[r²SCAN] FeB2 [Pnma, orthorhombic]: F_vib(50 K) = 93 meV atom⁻¹, F_vib(100 K) = 93 meV atom⁻¹, F_vib(200 K) = 90 meV atom⁻¹, F_vib(298 K) = 82 meV atom⁻¹, F_vib(600 K) = 28 meV atom⁻¹, F_vib(1000 K) = -97 meV atom⁻¹
[r2SCAN+SOC] Pb2O3 [P21/c] (remark: The undoped crystal's own electrons and holes change the coefficient by 10 μV/K or more up to 10¹⁸ per cm³ at 900 K, and the second set's often at heavier doping and lower temperature too. Those values hang on the gap, and on giving electrons and holes the same relaxation time. r2SCAN usually makes a gap too narrow. HSE06 gives these bands a gap of 1.97 eV): relaxation-time-normalized electrical conductivity of the undoped crystal along its most conductive axis at 900 K = 0.0043 ×10¹⁸ per Ω m s, intrinsic conductivity per relaxation time σ/τ at 900 K along the second most conductive axis = 0.0025 ×10¹⁸ per Ω m s, undoped σ/τ along the least conducting axis at 900 K = 0.0015 ×10¹⁸ per Ω m s
[PBEsol] Ca3Rh2Ga3 [Pnma, orthorhombic]: electron-phonon resistivity at 300 K = 130.0 uOhm cm
[HSE06+SOC] ordered Mg0.2Cd0.8O [I-4, tetragonal], electron carriers: maximum PF/τ at 300 K = 1.9 ×10¹⁰ W/(m K² s), maximum PF/τ at 600 K = 5.3 ×10¹⁰ W/(m K² s), maximum PF/τ at 900 K = 9.6 ×10¹⁰ W/(m K² s)
[r2SCAN+SOC] C14H10CdN6S2 [P-1, triclinic], electron carriers: maximum PF/τ at 300 K = 8.1 ×10¹⁰ W/(m K² s), maximum PF/τ at 600 K = 10 ×10¹⁰ W/(m K² s), maximum PF/τ at 900 K = 9.4 ×10¹⁰ W/(m K² s)
[HSE06+SOC] BaSrTi2N4 [P4mm]: σ/τ (undoped, 900 K) = 0.00019 ×10¹⁸ per Ω m s
[r²SCAN] Li2CaGeO4 [I-42m, tetragonal]: F_vib(50 K) = 73 meV atom⁻¹, F_vib(100 K) = 72 meV atom⁻¹, F_vib(200 K) = 65 meV atom⁻¹, F_vib(298 K) = 52 meV atom⁻¹, F_vib(600 K) = -25 meV atom⁻¹, F_vib(1000 K) = -182 meV atom⁻¹
[r²SCAN] cubic Li2S: mean energy of the longitudinal polar phonons = 58 meV
[r2SCAN+U] Cd2Mn3O8 [C2/m], at 300 K: phonon thermal conductivity (κ_ph) = 10 W/m-K, lattice thermal conductivity without isotope scattering = 10 W/m-K, lattice thermal conductivity κ_L for 100 nm grains = 6.0 W/m-K, thermal diffusivity due to phonons = 3.8 mm²/s, ρc_v = 2.71 MJ/(m³ K), heat-capacity-weighted mean anharmonic linewidth relative to frequency (%) = 1.1
[r2SCAN and PBEsol+U] NiFeSe4 [P2_1/c, monoclinic]: high-frequency dielectric constant = 16.0, ionic dielectric constant ε_ion = 1.79, refr. index = 4.00, linear birefringence = 0.159, below-gap reflectance = 0.360, electronic polarisability = 20.5 Å³ per formula unit
[r²SCAN] TbCl2F [C2/c], at 600 K: median phonon mean free path for heat conduction = 4.7 nm, v_median of heat-carrying phonons = 2.3 km/s, median lifetime of heat-carrying phonons = 2.0 ps
[r²SCAN] AlSiCN [P3m1], at 300 K: ω at 50% κ_ph accumulation = 158 cm-1, ω at 90% κ_ph accumulation = 350 cm-1